DFT results

r2SCAN (our DFT code, unrelaxed) gives Se for Si in plane 2 (site 1, with 4 Si as neighbours) at a contact of amorphous Ti0.50Si0.50 on Si, sample 19 a segregation energy from the bulk of -1.43 eV and a shift of the electron barrier of -0.375 eV.

r2SCAN (our DFT code, unrelaxed) predicts that the Sn-on-Si substitution with 7 Ti and 3 Si neighbours in the film of the a-Ti$_{0.50}$Si$_{0.50}$-on-Si contact (site 4, sample 3) has a segregation energy from the bulk of 1.48 eV and a shift of the electron barrier of -0.00455 eV.

r2SCAN (VASP, unrelaxed) gives a substitutional antimony impurity at the a-Ti$_{0.33}$(Si,Ge)0.67-on-Si$_{0.5}$Ge$_{0.5}$ contact (sample 4, atomic plane 4, Si site 1, first shell of 1 Ge and 3 Si) a segregation energy from the bulk of -0.2 eV and a shift of the electron barrier of -0.610 eV.

r2SCAN (VASP, relaxed, spin orbit: False) predicts that the Sb-on-Si substitution with 7 Ti and 1 Si neighbours in the film of the a-Ti$_{0.50}$Si$_{0.50}$-on-Si contact (site 10, sample 23) has a segregation energy from the bulk of -1.06 eV, a shift of the electron barrier of -0.0195 eV and a volume added by the dopant of 3.32 Å³.

PET-MAD (a learned potential, unrelaxed) predicts that C in a void of the film (site 1, with no as neighbours) at a contact of amorphous Ti0.50(Si,Ge)0.50 on Si0.5Ge0.5, wide sample 2 has a segregation energy from the bulk of 1.50 eV.

HSE06 + spin-orbit coupling gives S for Si in plane 2 (site 4, with 1 Co and 4 Si as neighbours) at a contact of amorphous Co0.50Si0.50 on Si, sample 2 a segregation energy from the bulk of -1.86 eV and a shift of the electron barrier of -0.663 eV.

PET-MAD (a learned potential, unrelaxed) predicts that the P impurity occupying Si site 2 in atomic plane 1 of an amorphous Ti$_{0.33}$(Si,Ge)0.67 contact to Si$_{0.5}$Ge$_{0.5}$ (sample 4, neighbouring atoms: 2 Ti, 2 Ge and 2 Si) has a segregation energy from the bulk of -0.293 eV.

HSE06 + spin-orbit coupling gives the In-doped a-Ti$_{0.50}$Si$_{0.50}$/Si contact (sample 17, dopant on Si site 1 in plane 2, with 4 Si neighbors) a segregation energy from the bulk of -0.953 eV and a shift of the electron barrier of 0.189 eV.

r2SCAN (VASP, relaxed) gives C substituting for Si in atomic layer 1 of the interface between amorphous Y$_{0.33}$Si$_{0.67}$ and Si (site 3, coordinated by 2 Y and 3 Si, sample 2) a segregation energy from the bulk of -0.153 eV, a shift of the electron barrier of -0.195 eV and a volume added by the dopant of -12.0 Å³.

r2SCAN (VASP, relaxed) gives the boron dopant occupying void site 1, next to 1 Ti, in the amorphous Ti$_{0.50}$Si$_{0.50}$ layer of a contact to silicon (sample 22) a segregation energy from the bulk of 0.172 eV, a shift of the electron barrier of -0.00961 eV and a volume added by the dopant of 4.75 Å³.

HSE06 (VASP, unrelaxed) gives a substitutional sulfur impurity at the a-Ti$_{0.50}$(Si,Ge)0.50-on-Si$_{0.5}$Ge$_{0.5}$ contact (sample 10, atomic plane 2, Si site 1, first shell of 3 Ge and 1 Si) a segregation energy from the bulk of -1.45 eV and a shift of the electron barrier of -0.344 eV.

r2SCAN (VASP, relaxed) gives a substitutional selenium impurity at the a-Ti$_{0.33}$(Si,Ge)0.67-on-Si$_{0.5}$Ge$_{0.5}$ contact (sample 4, atomic plane 4, Si site 2, first shell of 3 Ge and 1 Si) a segregation energy from the bulk of -0.22 eV, a shift of the electron barrier of -0.419 eV and a volume added by the dopant of 7.86 Å³.

PET-MAD (a learned potential, unrelaxed) gives the Sn impurity occupying Si site 1 in atomic plane 1 of an amorphous Ti$_{0.62}$(Si,Ge)0.38 contact to Si$_{0.5}$Ge$_{0.5}$ (sample 3, neighbouring atoms: 3 Ti, 2 Ge and 1 Si) a segregation energy from the bulk of -0.391 eV.

r2SCAN (our DFT code, unrelaxed, spin orbit: False) predicts that the In-doped a-Ti$_{0.50}$(Si,Ge)0.50/Si$_{0.5}$Ge$_{0.5}$ contact (sample 9, dopant on Ge site 3 in plane 2, with 2 Ge and 2 Si neighbors) has a segregation energy from the bulk of -0.958 eV and a shift of the electron barrier of 0.385 eV.

PET-MAD (a learned potential, unrelaxed) predicts that gallium incorporated interstitially in an amorphous Ti$_{0.50}$Si$_{0.50}$ film contacting Si (site 1 of sample 19, with 3 titanium and 6 silicon neighbors) has a segregation energy from the bulk of 1.96 eV.

PET-MAD (a learned potential, unrelaxed) predicts that Se for Si in plane 1 (site 2, with 3 Co and 4 Si as neighbours) at a contact of amorphous Co0.50Si0.50 on Si, sample 1 has a segregation energy from the bulk of -0.499 eV.

r2SCAN (VASP, relaxed) predicts that Al for Si in plane 4 (site 4, with 4 Si as neighbours) at a contact of amorphous Ti0.50Si0.50 on Si, sample 9 has a segregation energy from the bulk of -0.924 eV, a shift of the electron barrier of 0.583 eV and a volume added by the dopant of 1.48 Å³.

r2SCAN (VASP, relaxed) predicts that interstitial Al in the amorphous film of an a-Ti$_{0.50}$(Si,Ge)0.50/Si$_{0.5}$Ge$_{0.5}$ contact (site 2, 4 Ge and 1 Si neighbors, sample 11) has a segregation energy from the bulk of -0.205 eV, a shift of the electron barrier of 0.0186 eV and a volume added by the dopant of 5.72 Å³.

r2SCAN (VASP, relaxed, force limit: 0.015, k points: 4) gives the P-doped a-Ti$_{0.33}$Si$_{0.67}$/Si contact (sample 1, dopant on Si site 2 in plane 5, with 4 Si neighbors) a segregation energy from the bulk of -0.365 eV, a shift of the electron barrier of -0.987 eV and a volume added by the dopant of -1.61 Å³.

PET-MAD (a learned potential, unrelaxed) predicts that Sb in a void of the film (site 1, with 3 Zr and 7 Si as neighbours) at a contact of amorphous Zr0.50Si0.50 on Si, sample 2 has a segregation energy from the bulk of 2.48 eV.

PET-MAD (a learned potential, unrelaxed) gives As substituting for Si in atomic layer 1 of the interface between amorphous Ti$_{0.50}$Si$_{0.50}$ and Si (site 3, coordinated by 4 Ti and 2 Si, sample 7) a segregation energy from the bulk of -0.676 eV.

r2SCAN (our DFT code, unrelaxed) gives the Ga-doped a-Co$_{0.50}$Si$_{0.50}$/Si contact (sample 2, dopant on Si site 3 in plane 3, with 4 Si neighbors) a segregation energy from the bulk of -0.193 eV and a shift of the electron barrier of 0.320 eV.

r2SCAN (VASP, relaxed) gives the B-doped a-Ni$_{0.50}$Si$_{0.50}$/Si contact (sample 1, dopant on Si site 1 in plane 3, with 4 Si neighbors) a segregation energy from the bulk of -0.395 eV, a shift of the electron barrier of 0.396 eV and a volume added by the dopant of -9.17 Å³.

PET-MAD (a learned potential, unrelaxed) gives C substituting for Ge in atomic layer 1 of the interface between amorphous Ni$_{0.50}$Ge$_{0.50}$ and Ge (site 4, coordinated by 1 Ni and 3 Ge, sample 1) a segregation energy from the bulk of 0.64 eV.

HSE06 + spin-orbit coupling gives B for Si in plane 4 (site 2, with 3 Ge and 1 Si as neighbours) at a contact of amorphous Ti0.33(Si,Ge)0.67 on Si0.5Ge0.5, sample 4 a segregation energy from the bulk of -0.505 eV and a shift of the electron barrier of 0.720 eV.

HSE06 (VASP, unrelaxed) gives the Ga-doped a-Zr$_{0.50}$Si$_{0.50}$/Si contact (sample 3, dopant on Si site 1 in plane 3, with 4 Si neighbors) a segregation energy from the bulk of -0.747 eV and a shift of the electron barrier of 0.639 eV.